Simulation summary

ordered In0.5Ga0.5S (R3m, rhombohedral); RS-DDH+SOC; calculated E_g 2.14 eV
PbGe2 (P-3m1, trigonal); GGA-PBEsol (remark: doubtful: two programs disagree under PBEsol; metallic, and in good metals electrons carry most of the heat; the lattice part leaves out scattering by electrons, so may be too high); lattice thermal conductivity parallel to c (300 K) 4.621 W/m-K
ScInW2N6 (Pm, monoclinic), -2% (100) biaxial strain; GGA-PBEsol (remark: without LO-TO splitting); top zone-centre optical mode 968 cm⁻¹
Sc2HfIr2 (P-3m1); GGA-PBEsol; elastic tensor component C33 184.8 GPa; elastic tensor component C44 67.85 GPa; ν_H 0.329; longitudinal sound velocity v_l (polycrystalline) 4.434 km s⁻¹; transverse wave speed c_T in a polycrystalline solid 2.241 km s⁻¹; elastic-constant Debye temperature T_D 278.8 K
HfVTi2N4 (I4/mmm, tetragonal); PET-OMAD-S (machine-learned potential) (remark: not the ground state); bulk modulus B_0 263 GPa
BaLa2Se3 (P-3m1, trigonal); LDA; volume per atom 28.8 Å³ per atom
Li2AgCl3 (Immm); PET-MAD-S 1.6 (machine-learned potential); formation energy per atom -1.52 eV atom⁻¹
TaZrB4 (P6/mmm); r²SCAN; elastic tensor component C33 460.9 GPa; elastic tensor component C44 251.0 GPa; ν_H 0.176; longitudinal sound velocity v_l (polycrystalline) 8.036 km s⁻¹; transverse wave speed c_T in a polycrystalline solid 5.036 km s⁻¹; elastic-constant Debye temperature T_D 775.2 K
Ag3BiSe4 (P-43m); AM05; bulk modulus B_0 50 GPa
Ta2Rh (I4/mcm, tetragonal); LDA; formation energy per atom -0.29 eV atom⁻¹
BaPdCdGa (R3m, rhombohedral), uniaxial strain ∥ [0001]: +2%; r²SCAN (remark: without LO-TO splitting); top zone-centre optical mode 170 cm⁻¹
PtRh5 (P-62m, hexagonal); r²SCAN; mass density 13.99 g/cm^3; average nearest-neighbor distance 2.701 Å; a-axis lattice constant 4.697 Å; unit-cell edge length c 4.408 Å; mean distance between the rhodium site and the 12 closest atoms 2.707 Å
Ti2Nb2N3 (I4/mmm, tetragonal), using the Ti2Mo2N3 cell parameters; HSEsol; calculated E_g 0.00 eV
Mg4InGaSb2N8 (Pm, monoclinic); r2SCAN+D3(BJ)-ATM; calculated E_g^dir 1.676 eV
LaTiPt2Ge2 (P-3m1, trigonal); r²SCAN; formation energy per atom -1.04 eV atom⁻¹
TiPtGe (P63mc); GGA-PBEsol (remark: without LO-TO splitting); top zone-centre optical mode 257 cm⁻¹
B2 nickel monoaluminide (Pm-3m, cubic), shear strain of +3% between the [110] and [001] directions; PBEsol+DMFT; maximum long-time d-shell magnetic moment in the paramagnetic phase 0.037 Bohr magnetons; largest instantaneous d-shell moment m_inst 0.930 Bohr magnetons; quasi-particle mass in units of the bare band mass 1.158
Ta4Nb5 (P-3m1, trigonal); MACE-MPA-0 (machine-learned potential); bulk modulus B_0 174 GPa
Ba2FeO2F2 (I4/mmm, tetragonal); HSE; magnetic moment per atom 0.57 μB/atom
ScTiFe4 (F-43m, cubic); MS1 (remark: doubtful); magnetic moment per atom 1.06 μB/atom
CaRh2GaGe (I4mm, tetragonal); r²SCAN; (ρλ)_c 11.69 10⁻¹⁶ Ω m²
ordered Ta0.5Nb0.5N (Amm2, orthorhombic); AM05; formation energy per atom -1.41 eV atom⁻¹
Zr2NbMo5 (C2/m, monoclinic); r2SCAN+SOC; volume per atom 17.2 Å³ per atom
LaYTl2S4 (P2/m, monoclinic), +0.8% (001) biaxial strain; r²SCAN; strain-induced change in total energy 0.972 meV/atom; mean biaxial stress (tension positive) 0.694 GPa